formula & symmetry & functional & mean distance from the Ge site to its 7 nearest neighbours [Å] \\
\hline
Hf2ZrGeO8 & Pm & PBEsol & 2.099 \\
CGeSe$_{4}$ & C2/m & PBEsol & 2.989 \\